Computed values

Crystal & System & Functional & Remark & Largest Δr(C–N) upon adsorption [Å] \\
\hline
Mo(NMe2)4 adsorbed on bare θ-TaN(0001), ending in Ta & not dissociated, surface concentration 1.12E14 cm-2 & r2SCAN+rVV10 & the program warned about an electronic state; partly dissociated, with a bond stretched by over 18%; the surface is metastable, as it has a lower form; at best metastable, as a reacted form is lower in r2SCAN+rVV10 & 0.027 \\
SiH2(NHtBu)2 adsorbed on hydroxylated monoclinic ZrO2(-111), with 4.5 bridging OH per nm² & coverage 0.75 per nm², intact & r2SCAN+rVV10 & a bond of the surface opens & 0.042 \\
Al(NMe2)3 adsorbed on bare RuAl(110) & not dissociated, surface concentration 1.00E14 cm-2 & r2SCAN+rVV10 & - & 0.024 \\
SiH2(NHtBu)2 adsorbed on bare monoclinic HfO2(-111) & coverage 0.76 per nm², intact & r2SCAN+rVV10 & at best metastable, as a reacted form is lower in r2SCAN+rVV10 & 0.040 \\